Simulation summary

- AlGaAg2S4 (space group No. 39): PBE energy relative to the ordered I-4 structure 59.45 meV per atom
- Al2GaBN4 (space group No. 39): AM05 (remark: doubtful: it includes the strain energy of another functional's geometry) energy relative to the ordered I-4 structure 0.862 meV per atom